chalcopyrite GaAlAs2, interstitial As (As_i); r2SCAN with HSE06 band edges; unpaired electron count at charge +1: 0.00; unpaired electron count at charge 0: 1; unpaired electron count at charge -1: 0.00
Sb2TeSe2 in R3m, #160, Se-on-Sb antisite defect (SeSb), site 3a at 0 0 0; r2SCAN+rVV10 with HSE06 band edges; unpaired electron count at charge +1: 0.00; unpaired electron count at charge 0: 1; unpaired electron count at charge -1: 0.00